amorphous SiO2 (4.1 F nm⁻²), ligand transfer F* + HCOOH → HCOO* + HF, which hands HCOO to a top Si atom (originally bonded to 3 O and 1 F), 1.45 nm² cell / rev-vdW-DF2//r2SCAN+rVV10 (remark: not checked against measurements; one patch of a glass that a learned potential made; the surface is metastable, as it has a lower form) / adsorption energy of the unreacted molecule (negative = exothermic) -0.47 eV / energy change of reaction, separated reactants to products after desorption 0.55 eV / ΔE_rxn (separated reactants → adsorbed products, before desorption) 0.09 eV / E_des of the gaseous product 0.46 eV
Si(100)-(2×1), with one H on each dimer atom, reaction Si-H* + Zr(MeCp)2Me(OMe) → Si-Zr(MeCp)2(OMe)* + CH4 (ligand exchange on a hydrogen-ended surface), 1.18 nm² cell / r2SCAN+rVV10 (remark: not checked against measurements) / energy of adsorption of the unreacted species (exothermic taken as negative) -0.66 eV / final-state energy with the by-product desorbed, referenced to the isolated reactants -0.83 eV / overall reaction energy at the most favourable site found (isolated reactants → isolated products) -1.34 eV / energy of the adsorbed products relative to the separated reactants, prior to desorption -0.96 eV / gaseous product desorption energy 0.13 eV
H-terminated Ge(111) (one H per surface Ge atom), etch step (*Ge)SiI3 + HCl(g) → *GeH + SiI3Cl(g) (HCl breaking the last Si-Ge back bond), 1.25 nm² cell / HSE06-D3(BJ)//r2SCAN+rVV10 (remark: not checked against measurements) / adsorption energy of the pre-reaction complex (negative if exothermic) -0.27 eV / ΣE(isolated products) − ΣE(isolated reactants) 0.28 eV / ΔE (separated reactants → adsorbed products) -0.32 eV / desorption energy of the gas-phase product 0.61 eV
diamond(111), with one F on each top C atom, etch step (*C)3CF + HF(g) → (*C)2CF2 + *CH (HF breaking the C-C back bond), 0.88 nm² cell / rev-vdW-DF2//r2SCAN+rVV10 (remark: not checked against measurements) / adsorption energy of the pre-reaction complex (negative if exothermic) -0.08 eV / ΔE (separated reactants → product) 8.06 eV
OH/NH-terminated β-Si3N4(0001) (6.0 OH/nm², 6.0 NH/nm²), etch step (*N)2(*NH)SiF + HF(g) → (*N)(*NH)SiF2 + *NH (HF breaking the Si-N back bond (to *N), with a neighbouring group of the surface as the proton's relay), 1.50 nm² cell / RPBE//r2SCAN+rVV10 (remark: not checked against measurements; the surface is metastable, as it has a lower form) / adsorption energy of the pre-reaction complex (negative if exothermic) -0.30 eV / ΔE (separated reactants → product) 0.90 eV / energy of reaction from isolated reactants to product at the most favorable site sampled 0.12 eV
beta-ZrF4 (-111), ligand transfer F* + TiCl4 → Cl* + TiFCl3, which hands Cl to a top Zr atom (originally bonded to 6 F), 1.80 nm² cell / RPBE//r2SCAN+rVV10 (remark: not checked against measurements) / adsorption energy of the unreacted molecule (negative = exothermic) 0.51 eV / energy change of reaction, separated reactants to products after desorption 0.10 eV / ΔE_rxn (separated reactants → adsorbed products, before desorption) 1.06 eV / E_des of the gaseous product -0.96 eV
bare GaP(110) surface, etch step CF3I(g) → CF2 (on 1 Ga) + F (on 1 Ga) + I (on 1 P) (CF3I breaking its C-I bond), 1.25 nm² cell / RPBE//r2SCAN+rVV10 (remark: not checked against measurements) / adsorption energy of the unreacted molecule (negative = exothermic) 0.04 eV / ΔE_rxn (separated reactants → product) 0.46 eV
bare α-Al2O3(0001), etch step CF4(g) → CF2 (on 1 O) + 2 F (each on 1 Al), with the surface's O-Al formed, and O-Al parted (CF4 breaking its C-F bond), 1.37 nm² cell / HSE06-D3(BJ)//r2SCAN+rVV10 (remark: not checked against measurements) / adsorption energy of the unreacted molecule (negative = exothermic) -0.34 eV / ΔE_rxn (separated reactants → product) -2.23 eV